Within HSEsol, the complex formed by interstitial hydrogen and boron replacing silicon in low quartz (SiO2) (ground-state structure at each charge state q) (remark: not checked against measurements) is found to have a V_rel (q = +1, E_F = VBM) of -14.7 Å^3 and a V_rel (q = +1, E_F = CBM) of 2.0 Å^3.

Within r2SCAN, a Zn atom (neighbours O at 1.88, 1.89, 1.96 and 2.26 Å; nearest metal Ga at 2.83 Å; 3.77 Å from the defect) at interstitial H (charge +1; as a hydroxyl; nearest metals Ga at 2.2 Å, Zn at 2.3 Å, Zn at 2.4 Å, In at 3.1 Å and Ga at 3.1 Å) in low-density a-InGaZnO4 (ρ = 4.75 g/cm³) (remark: such values missed their lab check; a learned potential made the glass; includes a lasting rearrangement of the glass) is found to have a ⁶⁷Zn quadrupolar coupling constant C_Q of 36.5 MHz and a quadrupolar asymmetry of 0.28.